decomposition of Si$_2$H$_6$* to SiH$_3$SiH$_2$* + H* over silicon-terminated NbSi$_2$(10-12) with preadsorbed chlorine (9.1 atoms/nm²), periodic surface cell of 1.53 square nanometres / harmonic transition-state theory on RPBE//rev-vdW-DF2 (remark: the layer has a lower arrangement that the search missed; the surface itself rearranges; counts from the reactant's rearranged layer; the top may be too high, as its layer is in a higher form than the reactant's; the search may have missed a lower arrangement of the layer; may include a further rebuilding of the surface; the barrier may be far too high, as the top wasn't joined to the reactant; getting through the layer probably has a higher barrier; no saddle, as the path falls straight to the products) / log10 of the probability of reaction per impinging gas molecule at 300 °C, provided the layer does not block it: -22.4
reaction Cu(hfac)(cod)* → Cu(cod)* + hfac* on Al-terminated θ-CuAl2(001) precovered with 3.8 CH3 per nm², 1.83 nm² cell, cod: 1,5-cyclooctadiene, hfac: hexafluoroacetylacetonate / harmonic transition-state theory on rev-vdW-DF2 (remark: this method missed its lab check on clean surfaces' barriers; the surface itself rearranges; the search may have missed a lower arrangement of the layer; may be too fast, as any rise to the separated fragments isn't counted) / log10 of the probability of reaction per impinging gas molecule at 300 °C, provided the layer does not block it: 0.0
WOF$_4$* dissociation into WOF$_3$* and F* on the Si-terminated (112) surface of tetragonal WSi$_2$ with 7.2 preadsorbed H atoms per nm², periodic surface cell of 1.24 square nanometres / harmonic transition-state theory on rev-vdW-DF2 (remark: this method missed its lab check on clean surfaces' barriers; the barrier may be too high, as the path starts above the reactants' lowest state; the layer rearranges into a higher form than its reference, and a lower one may exist; any barrier to entering the layer is left out; may be too fast, as any rise to the separated fragments isn't counted) / log10 of the probability of reaction per impinging gas molecule at 300 °C, provided the layer does not block it: -5.8
HF* → F* + H* step on Al-terminated Al$_3$Ti(110) carrying a preadsorbed fluorine density of 15.0 per nm², periodic surface cell of 1.4 square nanometres / harmonic transition-state theory on RPBE//rev-vdW-DF2 (remark: the layer has a lower arrangement that the search missed; the barrier may be too high, as the path starts above the reactants' lowest state; the surface itself rearranges; counts from the reactant's rearranged layer; the top may be too high, as its layer is in a higher form than the reactant's; may include a further rebuilding of the surface; a lower path, on which other bonds change too, may exist; the saddle is mainly another motion than the bond's breaking) / log10 of the probability of reaction per impinging gas molecule at 300 °C, provided the layer does not block it: -20.4